Computed values

HLE17 predicts that Y3Co2Ga [P4/mmm] (-0.75% biaxial strain in the (001) plane) (remark: doubtful) has a net moment of 0.17 μB/atom.

HSE06 hybrid DFT predicts that ordered Ga0.5Al0.25In0.25As0.75Sb0.25 [Cm, monoclinic] has a hole mass (harmonic mean over directions) of 0.134 m_e and an energy of mixing from Ga2Al2As3Sb and Ga2In2As3Sb in the Fmm2 structure of -0.981 meV/atom.

HSE06 hybrid DFT predicts that Na3InI2Cl4 [P-1, triclinic] (+3% biaxial strain in the (001) plane) has a theoretical band gap of 3.09 eV.

DFT-LDA predicts that Al3P2As [P3m1, trigonal] has a hole mass (harmonic mean over directions) of 0.310 m_e, a shear modulus (Hill average) of 45.17 GPa, a Young's modulus (Hill average) of 115.2 GPa, an elastic constant C11 of 154.5 GPa and an elastic constant C12 of 55.50 GPa.